DFT results

Calculations on the V3ScO9 (10-1) surface (C2/c) (outermost layer a half layer of O, subsurface VO, O and O) with r2SCAN yield a perpendicular relaxation of the outermost oxygen atoms away from the slab's central plane of 0.82 Å.
Calculations on the (210) surface of Zr4C3N (Pm-3m) (ending in Zr2C2 over Zr2CN) with r2SCAN yield an E_vac − EF of 3.2 eV.
With r2SCAN+rVV10 with HSE06 band edges, we obtain for the point defect N_S in PmPr2Cs3S6 (C2/m) (crystallographic position 8j, x/a = 0.23, y/b = 0.34, z/c = 0.69) (remark: further charges may be stable) an emission linewidth at 300 K for electron capture by the 0 charge state of 0.50 eV.
Calculations on the ordered ZnGeAs0.5P1.5 (100) surface (C2) (outermost layer a half layer of AsP, subsurface ZnGe, from the bulk band edges) with r2SCAN yield an E_vac − E_VBM of 5.4 eV.